DFT results

* beta1-Ni3Si(111) surface, ISPIN = 1: r2SCAN meta-GGA E_surf 2.2 J m-2